{"formula": "Mn2Fe3Pt2Ni", "sg": "Pmm2", "xc": "SevenNet-0 (machine-learned potential)", "remark": "not the ground state; doubtful: it relaxed to a cell whose proportions differ from the given one's by over 8%", "lowest q = 0 optical phonon frequency ν_opt (minus sign if imaginary) [1/cm]": -48.45}
{"formula": "Rh3Pt2Ni", "sg": "P3m1", "xc": "SevenNet-l3i5 (machine-learned potential)", "remark": "not the ground state", "lowest q = 0 optical phonon frequency ν_opt (minus sign if imaginary) [1/cm]": 41.68}
{"formula": "Sn2CdBr6", "sg": "P-31m", "xc": "LDA", "lowest q = 0 optical phonon frequency ν_opt (minus sign if imaginary) [1/cm]": -35.49}
{"formula": "Ge2Cd2STe3", "sg": "P4/mmm", "xc": "SevenNet-0 (machine-learned potential)", "lowest q = 0 optical phonon frequency ν_opt (minus sign if imaginary) [1/cm]": -93.86}
{"formula": "C5H5NTe3", "sg": "P-1", "xc": "r²SCAN+D3(BJ)", "lowest q = 0 optical phonon frequency ν_opt (minus sign if imaginary) [1/cm]": 28.48}
{"formula": "LuPt2Al", "sg": "Fm-3m", "xc": "HSE12s", "lowest q = 0 optical phonon frequency ν_opt (minus sign if imaginary) [1/cm]": 56.83}
{"formula": "ScVFe2C", "sg": "P4/mmm", "xc": "PBEsol", "lowest q = 0 optical phonon frequency ν_opt (minus sign if imaginary) [1/cm]": 81.28}
{"formula": "Zn2LaBiO6", "sg": "R-3", "xc": "PBEsol", "lowest q = 0 optical phonon frequency ν_opt (minus sign if imaginary) [1/cm]": 79.71}
{"formula": "Pb2SnZnTe4", "sg": "C2/m", "xc": "SevenNet-l3i5 (machine-learned potential)", "lowest q = 0 optical phonon frequency ν_opt (minus sign if imaginary) [1/cm]": -67.26}
{"formula": "In2LaPt", "sg": "Cmcm", "xc": "HSE06", "lowest q = 0 optical phonon frequency ν_opt (minus sign if imaginary) [1/cm]": 67.81}
{"formula": "Sc4SnSe3", "sg": "Cmmm", "xc": "PBEsol", "lowest q = 0 optical phonon frequency ν_opt (minus sign if imaginary) [1/cm]": 78.01}
{"formula": "RbGeCl3", "sg": "Pmn2_1", "xc": "PET-MAD-S 1.6 (machine-learned potential)", "lowest q = 0 optical phonon frequency ν_opt (minus sign if imaginary) [1/cm]": -114.1}